Calculated properties

Within PET-MAD-S 1.6+D3(BJ) (machine-learned potential), ordered InGaS₁.₅Se₁.₅ (R3) is found to have an incompressibility of 74 GPa.

Within PET-OMat-S (machine-learned potential), Au₃AgPd₂₀ (I4/mmm) is found to have an incompressibility of 154 GPa.

Within GAM, ordered Ga₀.₅Al₀.₅P₀.₂₅Sb₀.₇₅ (Pmm2) is found to have an incompressibility of 48 GPa.

Al₅Mn (P6̄2m) was studied in PET-OMat-S (machine-learned potential), where its incompressibility equals 106 GPa.

Within EAM (force field), Al₁₅Ag₂NiTi₃ (Cm) (remark: doubtful: it relaxed to a cell whose proportions differ from the given one's by over 8%) is found to have an incompressibility of 78 GPa.

Within LDA+SOC, RhTeBr (P3m1) is found to have an incompressibility of 36 GPa.

Within PBEsol, PdFeNb₂ (P4/mmm) is found to have an incompressibility of 218 GPa.

AlGaBaSeS₃ (Aem2) was studied in PET-OMAD-S+D3(BJ) (machine-learned potential), where its incompressibility equals 37 GPa.

Within PET-OMAD-S (machine-learned potential), Au₄AgMgCa (I4̄m2) is found to have an incompressibility of 95 GPa.

MnCo3Al4 (P4/mmm) was studied in PBEsol, where its incompressibility equals 179 GPa.

Within PBEsol, CuCo₂Ti₃ (P4/mmm) is found to have an incompressibility of 173 GPa.

Within r2SCAN+D3(BJ), ZnS (C222) is found to have an incompressibility of 90 GPa. When ZnS (sphalerite, F-43m) is measured, the bulk modulus is 77.1 GPa (298 K, adiabatic, from single-crystal constants).

Within PBEsol, In₂PdRhLa (P4/nmm) is found to have an incompressibility of 99 GPa.

TaHf (Pm3̄m) was studied in r2SCAN, where its incompressibility equals 144 GPa.

Within PBEsol, Mg3RhCu2In3 (P-62m) is found to have an incompressibility of 73 GPa.

Zr₅Hf₄Mg (P4/mmm) was studied in PBEsol, where its incompressibility equals 88 GPa.